Computed values

Crystal & Space group & Case & Theory & Mean linear thermal expansion from 300 K to 1600 K in dynamics under a universal potential [10⁻⁶/K] \\
\hline
tetragonal HfTaN & P4/nmm & temperature: 1600 & PET-MAD, by classical dynamics & 8.0 \\